DFT results

WTeO6 (R-3), holes by HSE06 + SOC -> highest power factor over relaxation time (300 K) 20 ×10¹⁰ W/(m K² s), highest power factor over relaxation time (600 K) 41 ×10¹⁰ W/(m K² s), highest power factor over relaxation time (900 K) 55 ×10¹⁰ W/(m K² s)
MgSi₂₃ (Pm3̄n, #223) by DFT (r2SCAN) -> rms displacement along one axis at 0 K (Mg) 0.091 Å, rms displacement along one axis at 0 K (Si) 0.049 Å
CaTaAsO₆ (P3̄1c, #163), T = 300 K by DFT (r2SCAN) -> frequency below which heat is carried in 100 nm grains (50%) 79 cm-1, frequency below which heat is carried in 100 nm grains (90%) 203 cm-1
AgBiOF₂ (Cmcm, #63), T = 300 K by DFT (r2SCAN) -> lattice thermal conductivity 1.9 W/(m K), isotopically pure lattice thermal conductivity 1.9 W/(m K), lattice thermal conductivity in 100 nm grains 1.7 W/(m K), lattice thermal diffusivity 0.80 mm²/s, isochoric heat capacity 2.43 MJ/(m³ K), heat capacity weighted anharmonic linewidth percent of frequency 6.2
Sr3P4O13 (P-1), at 300 K by DFT (r2SCAN) -> lattice thermal conductivity within one 100 nm grain (a) 0.87 W/(m K), lattice thermal conductivity within one 100 nm grain (b) 0.95 W/(m K), lattice thermal conductivity within one 100 nm grain (c) 0.89 W/(m K)
Ti₂Ni₂AlSb (I4̄2d, #122), hole transport by r2SCAN + SOC (remark: The undoped crystal's own electrons and holes change the coefficient by 10 μV/K or more up to 10¹⁹ per cm³ at 600 K and up to 10²⁰ at 900 K, and the second set's often at heavier doping and lower temperature too. Those values, of which some even have their sign reversed, hang on the gap, and on giving electrons and holes the same relaxation time. HSE06 gives these bands a gap of 0.79 eV) -> Seebeck coefficient at 300 K (doping 1e+18 per cm³) 752 μV/K, Seebeck coefficient at 300 K (doping 1e+19 per cm³) 554 μV/K, Seebeck coefficient at 300 K (doping 1e+20 per cm³) 357 μV/K, Seebeck coefficient at 300 K (doping 1e+21 per cm³) 168 μV/K
PZT 60/40 (Cmm2, #35) by DFT (r2SCAN) -> percent change of axes for 1 percent of volume (a) 0.13, percent change of axes for 1 percent of volume (b) 0.13, percent change of axes for 1 percent of volume (c) 0.74
alpha′-gallium sesquisulfide (Cc, #9), negative charge carriers (e⁻) by HSE06 + SOC -> Seebeck coefficient at 300 K (doping 1e+18 per cm³) -331 μV/K, Seebeck coefficient at 300 K (doping 1e+19 per cm³) -150 μV/K, Seebeck coefficient at 300 K (doping 1e+20 per cm³) -43 μV/K
Pb₂CdTeO₆ (C2/c, #15), T = 300 K by DFT (r2SCAN) -> lattice thermal conductivity (a) 1.2 W/(m K), lattice thermal conductivity (b) 1.2 W/(m K), lattice thermal conductivity (c) 1.4 W/(m K)
Sm₂ThS₅ (Pnma, #62) by DFT (r2SCAN) -> electron Frohlich coupling 1.46, electron polaron binding 51 meV, electron polaron mass 0.92 m_e, hole Frohlich coupling 1.70, hole polaron binding 59 meV, hole polaron mass 1.4 m_e
NaCl·2H2O (P21/c) by r2SCAN+rVV10 -> vibrational free energy (50 K) 177 meV/atom, vibrational free energy (100 K) 175 meV/atom, vibrational free energy (200 K) 166 meV/atom, vibrational free energy (298 K) 149 meV/atom, vibrational free energy (600 K) 71 meV/atom, vibrational free energy (1000 K) -77 meV/atom
ordered Hg₀.₁₂₅Cd₀.₈₇₅Te (F4̄3m, #216) by r2SCAN+rVV10 and r2SCAN (remark: signs depend on the cell's orientation) -> piezoelectric stress coefficient (e14) -0.09 C/m²
β-strontium cyanamide, hole transport by HSE06 + SOC -> Seebeck coefficient at 600 K (doping 1e+18 per cm³) 700 μV/K, Seebeck coefficient at 600 K (doping 1e+19 per cm³) 502 μV/K, Seebeck coefficient at 600 K (doping 1e+20 per cm³) 308 μV/K, Seebeck coefficient at 600 K (doping 1e+21 per cm³) 143 μV/K
Y₂Co(SO₄)₂(TeO₃)₂ (P1̄, #2) by r2SCAN+U and HSE06 -> highest polar longitudinal frequency 1227 cm-1
Cs₂PbO₃ (Cmcm, #63) by DFT (r2SCAN) -> vibrational free energy (50 K) 35 meV/atom, vibrational free energy (100 K) 29 meV/atom, vibrational free energy (200 K) 5 meV/atom, vibrational free energy (298 K) -30 meV/atom, vibrational free energy (600 K) -176 meV/atom, vibrational free energy (1000 K) -427 meV/atom
CuGaTeSe (I212121) by r2SCAN and r2SCAN+rVV10 -> static permittivity 12.9
ZnTiO3 (R-3c) by DFT (r2SCAN) (remark: has imaginary modes) -> electronic permittivity 6.24, refractive index 2.50, birefringence 0.010, reflectance below the gap 0.183, electronic polarisability 7.76 Å³ per formula unit, highest polar longitudinal frequency 748 cm-1
ZnTiAs₂O₆ (Cm, #8) by DFT (r2SCAN) -> strongest infrared line 514 cm-1, strongest infrared line's intensity 1803 km/mol, total infrared intensity 9411 km/mol, highest polar longitudinal frequency 813 cm-1
KNdTe₄ (P4/nbm, #125) by r2SCAN and r2SCAN+rVV10 -> highest polar longitudinal frequency 173 cm-1
cubic CdMn₇O₁₂ by r2SCAN+U (remark: without LO-TO splitting) -> top optical phonon 593 cm-1
Ga2Se2S (I41md) by r2SCAN+rVV10 (remark: without LO-TO splitting) -> top optical phonon 380 cm-1
Ba₂CaSeO₆ (Fm3̄m, #225), negative charge carriers (e⁻) by r2SCAN + SOC -> Seebeck coefficient at 900 K (doping 1e+18 per cm³) -584 μV/K, Seebeck coefficient at 900 K (doping 1e+19 per cm³) -387 μV/K, Seebeck coefficient at 900 K (doping 1e+20 per cm³) -209 μV/K, Seebeck coefficient at 900 K (doping 1e+21 per cm³) -111 μV/K
Li3SbO4 (P2/c) by DFT (r2SCAN) -> electronic permittivity 3.28, ionic permittivity 9.55, refractive index 1.81, birefringence 0.109, reflectance below the gap 0.083, electronic polarisability 7.76 Å³ per formula unit
CsSH (I4/m) by r2SCAN+rVV10 (remark: without LO-TO splitting) -> top optical phonon 2509 cm-1